Computed values

When a neutral V_Th center in Th8Co3IrSe4 (space group No. 166) (site 18h at 0.16 0.84 0.1, Th-rich) is calculated with r2SCAN+rVV10, the formation energy is 3.08 eV.
We ran r²SCAN on a neutral V_O center in MgCd2O3 (space group No. 36) (site 8b at 0.15 0.32 0.9, O-rich) and found that its formation energy is 3.29 eV.
When a neutral V_Al center in SrAl4 (space group No. 139) (site 4e at 0 0 0.38, Al-rich) is calculated with r²SCAN, the formation energy is 1.09 eV.
We ran r²SCAN on a neutral V_Y center in YZnSn (space group No. 194) (site 2b at 0 0 0.25, Y-rich) and found that its formation energy is 2.81 eV.
When a neutral V_Ti center in TiCoAs (space group No. 62) (Ti-rich) is calculated with r²SCAN, the formation energy is 2.50 eV.
When a neutral Mg vacancy in BaMgGe (space group P4/nmm) (Mg-rich) is calculated with r²SCAN, the formation energy is 1.87 eV.
We ran r2SCAN+U on a neutral V_Mo center in Mo2O3 (space group No. 167) (Mo-rich) and found that its formation energy is 2.86 eV.
We ran r²SCAN on a neutral V_In center in cubic In2O3 (site 24d at 0.28 0 0.25, In-rich) and found that its formation energy is 8.54 eV.
When a neutral V_F center in ordered In0.5Ga0.5F3 (space group No. 148) (F-rich) is calculated with r²SCAN, the formation energy is 5.40 eV.
When a neutral V_Sr center in BaSrSi (space group No. 62) (Sr-rich) is calculated with r²SCAN, the formation energy is 1.82 eV.
When a neutral V_O center in Ca4GdO(BO3)3 (space group No. 8) (site 2a at 0.56 0 0.28, O-rich) is calculated with r²SCAN, the formation energy is 6.53 eV.
We ran r2SCAN+U on a neutral Vac_O center in V2O3 (space group No. 45) (site 8c at 0.09 0.11 0.15, O-rich) and found that its formation energy is 5.67 eV.
We ran r²SCAN on a neutral V_O center in monoclinic BaIrO3 (space group No. 12) (site 8j at 0.11 0.26 0.58, O-rich) and found that its formation energy is 2.79 eV.
When a neutral V_Br center in TlNbOBr4 (space group No. 5) (site 4c at 0.14 0.49 0.34, Br-rich) is calculated with r2SCAN+rVV10, the formation energy is 2.07 eV.
When a neutral V_O center in CaCTeO5 (space group No. 61) (site 8c at 0.16 0.5 0.42, O-rich) is calculated with r²SCAN, the formation energy is 3.06 eV.
When a neutral Ga vacancy in InGa7As8 (space group F-43m) (site 24g at 0.0 0.25 0.25, Ga-rich) is calculated with r²SCAN, the formation energy is 3.52 eV.
When a neutral V_Mn center in Cu2Sb-type Mn2Sb (site 2a at 0.75 0.25 0, Mn-rich) is calculated with r²SCAN, the formation energy is 0.19 eV.
When a neutral V_Sr center in SrSb2 (space group No. 11) (Sr-rich) is calculated with r2SCAN+rVV10, the formation energy is 3.12 eV.
When a neutral V_O center in Ti8ON7 (space group No. 225) (O-rich) is calculated with r²SCAN, the formation energy is 4.89 eV.
When a neutral V_O center in olivine-type CaMgGeO4 (site 4c at 0.42 0.25 0.27, O-rich) is calculated with r²SCAN, the formation energy is 4.10 eV.
When a neutral V_Nb center in Nb5Si3B (space group No. 193) (site 4d at 1/3 2/3 0, Nb-rich) is calculated with r²SCAN, the formation energy is 2.17 eV.
We ran r²SCAN on a neutral V_Zr center in Zr5Te4 (space group No. 87) (site 8h at 0.31 0.37 0, Zr-rich) and found that its formation energy is 1.59 eV.
We ran r²SCAN on a neutral V_Ni center in La3Ni2B2N3 (space group No. 139) (Ni-rich) and found that its formation energy is 1.37 eV.
We ran r²SCAN on a neutral V_Mn center in B20 MnSi (Mn-rich) and found that its formation energy is 1.77 eV.
We ran r²SCAN on a neutral V_Ta center in Ta5Ge3 (space group No. 140) (site 4c at 0 0 0, Ta-rich) and found that its formation energy is 1.43 eV.
When a neutral Sc vacancy in La3ScO6 (space group Cmc21) (Sc-rich) is calculated with r²SCAN, the formation energy is 11.14 eV.
When a neutral V_Zn center in ZnS (space group No. 156) (site 1c at 2/3 1/3 0.3, Zn-rich) is calculated with r²SCAN, the formation energy is 4.66 eV.
When a neutral V_Ca center in Ca19In8N7 (space group No. 225) (site 48h at 0 0.16 0.16, Ca-rich) is calculated with r²SCAN, the formation energy is 1.87 eV.
When a neutral V_Mg center in SrMg2Au (space group No. 63) (Mg-rich) is calculated with r²SCAN, the formation energy is 1.19 eV.
When a neutral V_C center in Pr3CBr5 (space group No. 2) (C-rich) is calculated with r2SCAN+rVV10, the formation energy is 1.99 eV.
We ran r²SCAN on a neutral Pt vacancy in MgPt5P (space group P4/mmm) (site 4i at 0 0.5 0.29, Pt-rich) and found that its formation energy is 1.27 eV.
When a neutral V_Pb center in PbSe (space group No. 63) (Pb-rich) is calculated with r2SCAN+rVV10, the formation energy is 2.47 eV.